PW91 predicts that CsCl-type ScAl (-1.5% equibiaxial strain in (001), other strain components zero) has a calculated E_g of 0.0 eV.
PBEsol gives NbAg (P4/mmm) (+3% biaxial strain in the (001) plane) an average DOS within approximately ±0.2 eV of the Fermi level of 0.963 states/eV per atom, an average Fermi velocity of 5.220 10⁵ m/s, a strain energy per atom of 13.65 meV atom⁻¹ and a mean in-plane stress σ_∥ (positive = tensile) of 3.935 GPa.